DFT results

InBN2 (space group #8), +3% [010] uniaxial strain, lateral dimensions fixed by TPSS -> calculated smallest direct gap 0.299 eV
ordered AlTa0.5Nb0.5O4 (space group #82) by LAK -> calculated smallest direct gap 3.601 eV